Calculated properties

According to RPBE + defect scattering theory, a Ni vacancy in Ni<sub>5</sub>Al<sub>3</sub> (Cmmm) (Ni 2a site, a < b) (remark: not checked against measurements) has an average residual resistivity per at.% over crystal directions, dilute limit of 12.3 μΩ cm per at.%.

According to r²SCAN, an O atom (bonded to 2 In and 2 Zn at 2.00 to 2.27 Å) in amorphous InGaZnO<sub>4</sub> quenched at 270 K/ps (quenched, defect-free, sample ID 3) (remark: such values missed their lab check; a learned potential made the glass; the sign means little, as η is near 1) has a ¹⁷O C_Q of -2.22 MHz and an electric-field-gradient (EFG) asymmetry η of 0.94.

At the ωB97M-V//ωB97X-D3(BJ) level, Cl⁻ formation from gas-phase YOCl⁻ by neutral loss of YO (remark: not checked against measurements) shows an E<sub>diss</sub> at 0 K of 2.48 eV.

At the r2SCAN+rVV10 level, a C atom (bonded to 3 H and Si; one of 3 alike) of intact adsorbed SiMe3(OMe) on bare Ir(111) (coverage 0.98 per nm²) shows a minimum C–H bond length of 1.09 Å, a maximum C–H bond length of 1.10 Å, a C–Si bond length of 1.86 Å and a vertical distance above the highest heavy atom of the adsorbate-free surface of 3.3 Å.

At the optB88-vdW//rev-vdW-DF2 level, OCFO adsorbed on Cu(111) (remark: the same calculation in rev-vdW-DF2 missed its lab check) shows a reaction energy of formation from gaseous H<sub>2</sub>O, CH<sub>4</sub>, HF and H<sub>2</sub> of 1.62 eV.

According to DD-r2SCAN, the C–O complex (C<sub>Si</sub>–O<sub>i</sub>) in diamond cubic Si (minimum-energy configuration at every charge state) has a P<sub>min</sub> (q = 0), lowest principal value of the elastic dipole tensor P<sub>ij</sub> (P > 0 for expansion) of -13.8 eV, an intermediate eigenvalue of the elastic dipole tensor in charge state 0 (positive for lattice expansion) of -12.8 eV and a largest eigenvalue of the defect force-dipole tensor at charge 0 (positive when the defect expands the lattice) of 1.1 eV.

At the scalar-relativistic r2SCAN level, an isolated system of one neutral technetium atom and one neutral antimony atom (lowest electronic state found, unrestricted calculation) shows a ⟨S**2⟩ at r = 1.4 Å of 0.23, a ⟨S**2⟩ at r = 1.5 Å of 2.02, a ⟨S**2⟩ at r = 1.6 Å of 2.02, a ⟨S**2⟩ at r = 1.8 Å of 2.05, a ⟨S**2⟩ at r = 2 Å of 2.19 and a ⟨S**2⟩ at r = 2.2 Å of 6.24.

According to PBE0-D3(BJ)//ωB97X-D3(BJ), the gas-phase dissociative ionization e⁻ + Ti(MeCp)Br3 → Ti(MeCp)Br2 + Br⁺ + 2 e⁻ (remark: not checked against measurements) has a 0 K thermochemical threshold energy of 14.71 eV.

According to r²SCAN, the polar Pca2₁ phase of HfO<sub>2</sub> with 3.12 cat.% Ca and compensating vacancies on 1.56% of O sites ((001)-oriented film at +1% biaxial strain, single Hf<sub>31</sub>CaO<sub>63</sub> special quasirandom structure, lowest unconstrained polarization-switching path found for 32 formula units) (remark: not checked against measurements; the path passes a structure below both polar states) has an energy barrier to polarisation reversal, ΔE<sub>b</sub> of 20.1 meV per formula unit.

At the scalar-relativistic MP2 level, an isolated system of one neutral helium atom and one neutral gold atom (lowest electronic state found, relative to the separated-atom limit) (remark: not checked against measurements) shows an interatomic potential at 0.8 Å of 51.49 eV, an interatomic potential at 0.9 Å of 31.46 eV, an interatomic potential at 1 Å of 19.35 eV, an interatomic potential at 1.1 Å of 11.98 eV, an interatomic potential at 1.2 Å of 7.499 eV and an interatomic potential at 1.3 Å of 4.797 eV.

At the ωB97M-V/C-PCM//B3LYP-D4 level, the aqueous cleavage of the Ge-O bond of Ge(OH)2F-OSiH3 (a cluster model of SiGe's oxide) by H3PO4 (3 further explicit waters, etchant at 1 mol/L, associative path) (remark: this method missed its lab check) shows a relative free energy of the product complex (PC) at 25 °C, with the sum of the isolated reactants set to zero of 24.3 kJ/mol.

At the r2SCAN-D4//ωB97X-D3(BJ) level, the gas-phase ion-pair formation e⁻ + GaH2(OSiMe3) → GaH(OSiMe3)⁺ (rearranged) + H⁻ + e⁻ (remark: not checked against measurements) shows a 0 K thermochemical threshold energy of 9.36 eV.

According to r2SCAN+rVV10, a surface Ru atom (bonded to O and 9 Ru, and to 2 C of the adsorbate; 1.0 Å below the adsorbate-free surface's top heavy atom) beside intact adsorbed benzaldehyde on Ru(0001), with a quarter layer of O in hcp hollows (2×2) (coverage 0.99 per nm²) (remark: a bond of the surface opens) has a Ru–O bond length of 2.11 Å, a min. Ru-Ru bond distance of 2.61 Å, a maximum Ru–Ru bond length of 2.84 Å, a length of the shortest ruthenium–carbon bond to the adsorbate of 2.35 Å and a d<sub>max</sub>(Ru–C_ads) of 2.43 Å.

At the TASK level, an O vacancy near the interface of amorphous SiO2 on amorphous InGaZnO4 (3.1 Å into the amorphous InGaZnO4 from interface 2, at a site bonded to 1 Ga + 1 In + 1 Zn) (remark: one site in one model; a metastable level in HSE06; the glass itself may hold the carrier; not converged with the cell's size; a lower structure may be missing; the same calculation in HSE06 missed its lab check) shows a (+2/+1) charge transition level above the a-InGaZnO<sub>4</sub> VBM of 1.53 eV.

At the r²SCAN level, the Hf–vacancy complex (Hf<sub>Al</sub>–V<sub>Al</sub>) in alpha-Al<sub>2</sub>O<sub>3</sub> (R-3c) (most stable configuration on the diffusion path) (remark: not checked against measurements) shows a lowest principal value of the defect elastic dipole, q = -2, Fermi energy at the valence-band maximum (expansion positive) of 15.9 eV, a middle eigenvalue of the elastic dipole tensor, charge state -2, E<sub>F</sub> at the valence band maximum (positive for lattice expansion) of 19.7 eV and a P<sub>max</sub>(q = -2, E<sub>F</sub> = E<sub>VBM</sub>), largest eigenvalue of the elastic dipole tensor (positive = expansion) of 30.3 eV.

At the rev-vdW-DF2 level, the surface reaction C5H5* + O* → cyclo[CCHCHCHCH]* + OH* over Rh(211) (remark: this method missed its lab check) shows an activation energy relative to the separately adsorbed reactants of 1.24 eV.

According to rev-vdW-DF2//r2SCAN+rVV10, the reaction Cl(g) → Cl(surface) on Cl-covered TiN(100) at a coverage of 8.4 Cl atoms/nm², starting from the clean surface (in-plane supercell area: 0.71 nm2) (remark: not checked against measurements) has an avg. reaction energy, zero to current coverage of -3.47 eV.

According to G0W0@r2SCAN + r2SCAN relaxation energies, Si-site Be in alpha-Si<sub>3</sub>N<sub>4</sub> (Wyckoff position 6c, coordinated by 4 N at an average distance of 1.73 Å) (remark: the host's gap may be too narrow; not converged with the cell's size; not checked against measurements) has a trap level E<sub>t</sub> − E<sub>v</sub> (-/2-) of 1.82 eV.

At the ωB97M-V//ωB97X-D3(BJ) level, the gas-phase dissociative electron attachment e⁻ + AlCpCl2 → AlCpCl + Cl⁻ (remark: not checked against measurements) shows a 0 K thermochemical threshold energy of 1.33 eV.

At the B2GP-PLYP-D3(BJ)//ωB97X-D3(BJ) level, the gas-phase dissociative electron attachment e⁻ + Mo(allyl)3 → Mo(allyl)2 + allyl⁻ (remark: not checked against measurements; a ground state's spin is unsure) shows a 0 K thermochemical threshold energy of 2.34 eV.

At the HISS level, an unsaturated bond on a Si atom bonded to three C atoms, close to the interface of SiO<sub>2</sub> on 4H-SiC(11-20) (0.8 Å into the 4H-SiC from interface 2, total charge 0, reaction: Si• + H2 → Si-H + H) (remark: one path at one site in one model; the H2 is bound to the site; the same calculation in HSE06 missed its lab check) shows an activation barrier in the forward direction of 0.11 eV, an activation energy of the reverse reaction of 0.10 eV and a ΔE<sub>rxn</sub> of 0.01 eV.

According to ωB97M-V//PBE0-D3(BJ), gaseous WH5 has a multiplicity (2S + 1) of the ground state of 2.

According to ωB97M-V/SMD//B3LYP-D4, the aqueous oxidation of the Si-Si bond of SiF-Si across the dimer of a nine-atom cage cut from Si(100) and capped with H (a cluster model of silicon) by peracetic acid (3 further explicit waters, etchant at 1 mol/L, multistep oxidation) (remark: this method missed its lab check; the change with temperature is unreliable) has a Gibbs energy of activation at 80 °C taken as the largest increase from the reactants or any preceding minimum of 81.1 kJ/mol and a decadic logarithm of the Eyring–Polanyi rate per bond in s⁻¹ at 80 °C with etchant at 1 mol dm⁻³ of 0.9.

According to r²SCAN, interstitial Hf in monoclinic HfO2 (P21/c) (charge 0) (remark: such values missed their lab check) has an initial-state chemical shift of the oxygen 1s binding energy for one atom 3.0 Å from the centre of the defect, referenced to the perfect lattice of 0.09 eV, an initial-state chemical shift of the oxygen 1s binding energy for one atom 3.2 Å from the centre of the defect, referenced to the perfect lattice of -0.20 eV and an initial-state chemical shift of the oxygen 1s binding energy for one atom 3.3 Å from the centre of the defect, referenced to the perfect lattice of -0.01 eV.

According to rev-vdW-DF2, the band of the Zr-Cl stretch of Cl bonded to Zr (mixed with the skeletal bend at Hf bonded to five O; one mode per cell) at the reacting site after the step Hf-O-H* + ZrCl4 → Hf-O-ZrCl3* + HCl (earlier: HfCl4 binds at O-H and loses Cl as HCl, then H2O replaces the grafted group's Cl with OH, releasing HCl (three times)) on OH-terminated α-cristobalite SiO<sub>2</sub>(101) with 4.9 single Si-OH groups per nm² (slab model with a cell area of 1.6 nm²) (remark: not checked against measurements; the product may have lower forms; less sure, as it couples to atoms that were held) has an IR band intensity per simulation cell (electric field along the surface normal) of 0.2 km/mol.

According to r²SCAN, Li migration by the vacancy mechanism in Ti2N (P42/mnm) (on Ti's site, paired with a vacancy of Ti) (remark: this method missed its lab check) has a Q at fixed vacancy concentration of 2.08 eV.

At the ωB97M-V/SMD//B3LYP-D4 with 12 explicit outer waters level, the aqueous-phase deprotonation [Pb(NH<sub>3</sub>)(H<sub>2</sub>O)<sub>5</sub>]²⁺ → [Pb(NH<sub>3</sub>)(OH)(H<sub>2</sub>O)<sub>2</sub>]⁺ + H⁺ + 2 H<sub>2</sub>O (remark: this method missed its lab check; the method's mean absolute error on like measurements is 1.6 log units) shows an acidity constant pK_a at 25 °C of 7.3 and a standard free energy of reaction (ΔG°_r, 25 °C) of 41.8 kJ/mol.

According to r²SCAN, the Shockley partial with its Burgers vector at 90° to the dislocation line in CdTe (F-43m) (Burgers vector 1/6⟨112⟩, line along ⟨110⟩, glide plane (111), core structure: glide set, unreconstructed, dipole array with cores 22 Å apart) (remark: not checked against measurements; the cell has little or no gap, so it may not be converged) has a min. bond angle (Te core) of 98 degrees and a maximum bond angle at the Te core of 122 degrees.

According to a collision-limit estimate on PBE0-D3(BJ), the gas-phase reaction Ti(MeCp)(OEt)3 → Ti(MeCp)(OEt)2 + OEt (remark: not checked against measurements) has a log10(k∞,max/s⁻¹) at 200 °C of -16.3, a log10(k∞,max/s⁻¹) at 300 °C of -9.7 and a log10(k∞,max/s⁻¹) at 400 °C of -5.2.

At the r2SCAN+rVV10 level, the reaction SiH3(NiPr2) → SiH2(NiPr2)* + H* (SiH3(NiPr2) = (diisopropylamino)silane) at a full inhibitor layer of butanethiol (bound by BuSH → C4H9S* + ½ H2; 5.9 per nm²) on Mo(110) (clean surface) (1.54 nm² periodic slab model) (remark: not checked against measurements; the inhibitors move aside, over an unknown barrier; the top may be a constrained point on the way into the layer) shows an energy of the transition state with respect to the separated reactants of 3.07 eV.

According to r²SCAN, interstitial C in diamond-cubic Ge (Fd-3m) (in its lowest form at each charge) (remark: the spin is unsure) has an Ω<sub>rel</sub> at q = 0 of 13.7 Å3, a lower bound over defect orientations of the formation energy change per unit tensile biaxial strain in the (001) plane, defect charge 0 of -155 meV/%, a max. slope of formation energy vs. (001) biaxial tensile strain across orientational variants of the defect, charge 0 of 71 meV/%, a strain sensitivity of the defect formation energy under [110] uniaxial tensile stress, signed minimum over orientations (q = 0) of -81 meV/% and a dE_f/dε for uniaxial stress ∥ [110] (ε > 0 in tension, q = 0, max. over orientations) of 76 meV/%.

At the a collision-limit estimate on ωB97M-V//PBE0-D3(BJ) level, the gas-phase reaction TaF5(OH2) → TaF5 + H2O (remark: not checked against measurements) shows a log10(k∞,max/s⁻¹) at 200 °C of 6.9, a log10(k∞,max/s⁻¹) at 300 °C of 8.5 and a log10(k∞,max/s⁻¹) at 400 °C of 9.6.